First-principles data

Nb8Mo6O7 (#123); HSEsol; cell volume per atom: 13.1 Å3/atom
Sc2AsTe (#166), spin-orbit: if heavy; Ziman's formula (on r2SCAN's electron-phonon coupling, with PBEsol's spin-orbit correction); relative increase in electron-phonon resistivity with temperature at 300 K in r²SCAN (spin-orbit correction included, if any): 0.374 % per K
Zn3GeP2Se2 (Pm); DFT-HSE06; calculated band gap E_g: 0.59 eV
Ni3ZnAlGe5(100) (#71), spin-unpolarized; DFT-PBEsol; surface energy γ: 1.12 J/m2
Nb2ZnN (#194); DFT-PBEsol; total magnetic moment per atom: 0.00 Bohr magnetons per atom
SnV6O12 (R-3); DFT-r2SCAN (remark: the magnetic order is undecided); largest atomic magnetic moment: 1.33 Bohr magnetons; volume magnetization μ_0M: 0.61 T; absolute spin polarisation at the Fermi level: 100 %; ferromagnetic stabilization energy relative to the lowest competing magnetic order: 1 meV per magnetic atom
tellurium dioxide (TeO2) (#19); r2SCAN+rVV10; G: 34 GPa; E: 76 GPa [experiment: TeO2 (P41212): Young's modulus 45 GPa; TeO2 (paratellurite, P41212): shear modulus 20.4 GPa (298 K, isotropic average)]
Y3Ni2B2N3 (#139), spin-orbit: if heavy; isotropic Eliashberg theory in r2SCAN; superconducting T_c within the isotropic approximation to Eliashberg theory: 1.0 K